First-principles data

Si(100)-(2×1), with one OH and one H on each dimer, and every OH on the same side of the row, surface Si atom (bonded to O and 2 Si, and to O of the adsorbate; 1.4 Å below the adsorbate-free surface's top heavy atom) beside reacted Co(CO)3(NO) (turned into C3HCoNO4 (with H from the slab, on Si)), coverage 0.85 per nm²; PBEsol ΔSCF on r2SCAN+rVV10 geometries (remark: its lab check passed, but had no case like this; the surface is metastable, as it has a lower form; other products may be lower); BE(Si 2p3/2) relative to E_vac of the surface prior to adsorption (single-line experimental calibration) 105.15 eV; binding energy offset of the silicon 2p3/2 photoemission peak from the substrate's own peak 1.44 eV
amorphous SiO₂ with 4.1 Si-CH₃ groups/nm², surface Si atom (bonded to 2 O and C, and to N of the adsorbate; 1.5 Å below the adsorbate-free surface's top heavy atom) beside adsorbed atomic N, coverage = 0.69/nm2; PBEsol ΔSCF on r2SCAN+rVV10 geometries (remark: its lab check passed, but had no case like this; one small patch, and a learned potential made the glass; at best metastable, as a reacted form is lower; a bond of the surface opens); BE(Si 2p3/2) relative to E_vac of the surface prior to adsorption (single-line experimental calibration) 106.76 eV; binding energy offset of the silicon 2p3/2 photoemission peak from the substrate's own peak -1.07 eV
bare α-Al2O3(0001), Si atom (in Cl3Si; bonded to 3 Cl) of the adsorbed product of the step SiCl3* → SiCl2* + Cl* (earlier: Si2Cl6 dissociates at its bond to SiCl3; SiCl3 = trichlorosilyl), coverage 0.73 per nm²; HSE06 ΔSCF on r2SCAN+rVV10 geometries (remark: its lab check passed, but had no case like this; the product may have lower forms); BE(Si 2p3/2) relative to E_vac of the surface prior to adsorption (single-line experimental calibration) 107.36 eV
clean β-Si₃N₄(0001) surface, surface Si atom (bonded to 3 N, and to C of the adsorbate; 0.1 Å below the adsorbate-free surface's top heavy atom) beside reacted C2H6 (split into C2H5 (on Si) and H (on N)), coverage = 0.67/nm2; r2SCAN ΔSCF on r2SCAN+rVV10 geometries (remark: its lab check passed, but had no case like this; the surface is metastable, as it has a lower form; other products may be lower); BE(Si 2p3/2) relative to E_vac of the surface prior to adsorption (single-line experimental calibration) 105.90 eV; binding energy offset of the silicon 2p3/2 photoemission peak from the substrate's own peak -0.90 eV; initial-state part of BE(Si 2p3/2) − BE(substrate Si 2p3/2) -0.93 eV; relaxation contribution to the Si 2p3/2 chemical shift with respect to the substrate peak 0.03 eV
clean Si-Co-Si trilayer-terminated CoSi₂(111), surface Si atom (bonded to 3 Co and Si, and to Br and Ti of the adsorbate; level with the adsorbate-free surface's top heavy atom) beside reacted TiBr4 (split into Br3Ti (on Co and Si) and Br (on Co and Si)), coverage = 0.91/nm2; PBEsol ΔSCF on r2SCAN+rVV10 geometries (remark: its lab check passed, but had no case like this; other products may be lower); Si 2p3/2 binding energy (referenced to the Fermi level, calibrated to one measured line) 99.67 eV; binding energy offset of the silicon 2p3/2 photoemission peak from the substrate's own peak 0.10 eV
fluorinated m-HfO₂(1̄11) at a coverage of 18.3 F atoms nm⁻², Si atom (bonded to 4 O) of intact adsorbed Si(OEt)4, coverage = 0.76/nm2; PBEsol ΔSCF on r2SCAN+rVV10 geometries (remark: its lab check passed, but had no case like this; the surface is metastable, as it has a lower form; a bond of the surface opens); BE(Si 2p3/2) relative to E_vac of the surface prior to adsorption (single-line experimental calibration) 109.47 eV
(0001)-oriented wurtzite-phase ZnO, surface-hydroxylated to 5.6 bridging OH groups/nm², Si atom (in ClH2Si; bonded to 2 H and Cl, and to O of the surface) of reacted SiH2Cl2 (split into ClH2Si (on O) and Cl (on Zn)), coverage = 0.92/nm2; PBEsol ΔSCF on r2SCAN+rVV10 geometries (remark: its lab check passed, but had no case like this; the slab has an unscreened polarization field; the slab's own field lowers the top's lines by roughly 0.2 eV against the substrate's; other products may be lower); BE(Si 2p3/2) relative to E_vac of the surface prior to adsorption (single-line experimental calibration) 104.87 eV
(100)-oriented Si₀.₅Ge₀.₅ in the 2×1 dimer reconstruction with one chemisorbed H at every dimer atom, surface Si atom (bonded to Si and 2 Ge, and to Si of the adsorbate; level with the adsorbate-free surface's top heavy atom) beside the adsorbed product of the step Si-H* + SiH(NMe2)3 → Si-SiH(NMe2)2* + HNMe2, coverage = 0.82/nm2; HSE06 ΔSCF on r2SCAN+rVV10 geometries (remark: its lab check passed, but had no case like this; one random arrangement of the alloy; the product may have lower forms); BE(Si 2p3/2) relative to E_vac of the surface prior to adsorption (single-line experimental calibration) 103.93 eV; binding energy offset of the silicon 2p3/2 photoemission peak from the substrate's own peak -0.07 eV
Ru(0001), with a full layer of H in fcc hollows, Si atom (bonded to 3 O and C) of intact adsorbed (3-aminopropyl)triethoxysilane, coverage 0.63 per nm²; RPBE ΔSCF on r2SCAN+rVV10 geometries (remark: its lab check passed, but had no case like this; at best metastable, as a reacted form is lower; the hole is probably overscreened in this small cell); Si 2p3/2 binding energy (referenced to the Fermi level, calibrated to one measured line) 101.88 eV
bare AlN(10-10), Si atom (in H4Si2; bonded to 2 H and Si, and to N of the surface; one of 2 alike) of reacted Si2H6 (split into H4Si2 (on N) and 2 × H (on Al)), coverage 1.08 per nm²; PBEsol ΔSCF on r2SCAN+rVV10 geometries (remark: its lab check passed, but had no case like this; other products may be lower); BE(Si 2p3/2) relative to E_vac of the surface prior to adsorption (single-line experimental calibration) 106.15 eV
bare C54-TiSi2(001), surface Si atom (bonded to Si and 4 Ti, and to Sn of the adsorbate; level with the adsorbate-free surface's top heavy atom; one of 2 alike) beside reacted SnCl4 (split into Cl2Sn (on Si and Ti) and 2 × Cl (on Ti)), coverage 0.64 per nm²; RPBE ΔSCF on r2SCAN+rVV10 geometries (remark: its lab check passed, but had no case like this; the thin slab distorts; the surface is metastable, as it has a lower form; other products may be lower); Si 2p3/2 binding energy (referenced to the Fermi level, calibrated to one measured line) 99.28 eV; binding energy offset of the silicon 2p3/2 photoemission peak from the substrate's own peak 0.21 eV
bare (010) surface of NiSi (space group Pnma, b < a and b < c), surface Si atom (bonded to 4 Ni and Si, and to N of the adsorbate; 0.2 Å above the adsorbate-free surface's top heavy atom) beside intact adsorbed Ta(NMe2)5, coverage = 0.44/nm2; PBEsol ΔSCF on r2SCAN+rVV10 geometries (remark: its lab check passed, but had no case like this; the thin slab distorts; the surface is metastable, as it has a lower form; at best metastable, as a reacted form is lower); Si 2p3/2 binding energy (referenced to the Fermi level, calibrated to one measured line) 100.11 eV; binding energy offset of the silicon 2p3/2 photoemission peak from the substrate's own peak 0.34 eV